Calculated properties

DFT (r2SCAN) run on NiZn5Zr (space group P4/mmm) finished: bulk modulus K = 109 GPa
DFT (r2SCAN) run on Al7Sr3Zn2 (space group R-3m) finished: bulk modulus K = 58 GPa
DFT (r2SCAN) run on Ge6Ir4La (space group I-42m) finished: bulk modulus K = 162 GPa
DFT (r2SCAN) run on F6GaInMg (space group P312) finished: bulk modulus K = 42 GPa
DFT (r2SCAN) run on InIrZr2 (space group P4/mmm) finished: bulk modulus K = 129 GPa
DFT (r2SCAN) run on Ga4La2Pt3Rh (space group P-4m2) finished: bulk modulus K = 130 GPa
DFT (r2SCAN) run on Fe4Si2Y (space group Pnnm) finished: bulk modulus K = 135 GPa
r²SCAN+rVV10 run on AgFe2GaTe4 (space group I-42m) finished: bulk modulus K = 49 GPa
DFT (r2SCAN) run on NaZn(OH)3 (sodium zinc trihydroxide) (space group P4_2bc) finished: bulk modulus K = 41 GPa
DFT (r2SCAN) run on Cu2NiZn (space group I-4m2) finished: bulk modulus K = 166 GPa
DFT (r2SCAN) run on GaLa6Zn5 (space group Cmmm) finished: bulk modulus K = 50 GPa
DFT (r2SCAN) run on Ba2N5NbW (space group Cmc2_1) finished: bulk modulus K = 90 GPa
r²SCAN+U run on YWO4 (space group C2) finished: bulk modulus K = 163 GPa
DFT (r2SCAN) run on AgGa5Ti4 (space group P4/mmm) finished: bulk modulus K = 121 GPa
r²SCAN+rVV10 run on Se4SnY2 (space group Fd-3m) finished: bulk modulus K = 51 GPa
DFT (r2SCAN) run on FeNNi2Pd (space group P4/mmm) finished: bulk modulus K = 214 GPa
r²SCAN+U run on La2MoO6Zn (space group P-1) finished: bulk modulus K = 156 GPa
r²SCAN+rVV10 run on C26H26Cu2N8O8 (space group P-1) finished: bulk modulus K = 18 GPa
r²SCAN+rVV10 run on SrSb3Se6 (space group P21/m) finished: bulk modulus K = 33 GPa
DFT (r2SCAN) run on Pt5Rh7 (space group C2/m) finished: bulk modulus K = 279 GPa
DFT (r2SCAN) run on LiDyP4O12 (lithium dysprosium tetraphosphate) (space group C2/c) finished: bulk modulus K = 61 GPa
DFT (r2SCAN) run on Sc6C2OS3 (space group C2/m) finished: bulk modulus K = 134 GPa
DFT (r2SCAN) run on AsInPt6 (space group P4/mmm) finished: bulk modulus K = 217 GPa
DFT (r2SCAN) run on Au5Zn (space group P4/mmm) finished: bulk modulus K = 147 GPa